DFT results

[r²SCAN] tetragonal AlAgZr2 [No. 123], +1% uniaxial strain along [110]: lowest zone-center optical phonon frequency (negative if imaginary) = 109.2 cm^-1
[r²SCAN+D3(BJ)] cinnabar-type HgSe, -1.5% biaxial strain in the (11-20) plane: lowest zone-center optical phonon frequency (negative if imaginary) = 31.21 cm^-1
[r²SCAN] trigonal RhAgRb2H6 [No. 164], -1.5% biaxial strain in the (0001) plane: lowest zone-center optical phonon frequency (negative if imaginary) = 15.66 cm^-1, mean electronic dielectric constant ε∞ = 3.470, direction-averaged n(0) = 1.863, double refraction (ne − no) = 0.390
[HSE] rhombohedral BiTaLi2O6 [No. 146]: lowest zone-center optical phonon frequency (negative if imaginary) = 154.5 cm^-1
[r²SCAN+rVV10] rhombohedral Pb2Te3 [No. 166]: lowest zone-center optical phonon frequency (negative if imaginary) = 39.21 cm^-1
[HSE] Ruddlesden-Popper Ba2SnO4 [I4/mmm], +4.5% shear strain between [001] and [100]: lowest zone-center optical phonon frequency (negative if imaginary) = 86.91 cm^-1
[rVV10] rhombohedral WTe3Se8 [No. 166], at 4 GPa: lowest zone-center optical phonon frequency (negative if imaginary) = 43.37 cm^-1
[GGA-PBEsol] MgSiO3 post-perovskite [Cmcm], -1% uniaxial strain along [010]: lowest zone-center optical phonon frequency (negative if imaginary) = 216.5 cm^-1, direction-averaged lattice contribution to the thermal conductivity at 300 K = 17.59 W/m-K, directionally averaged lattice thermal conductivity at 300 K without isotope scattering = 17.92 W/m-K [lab value: unstrained MgSiO3 (enstatite, Pbca): thermal conductivity 4.34 W/(m K) (293 K)]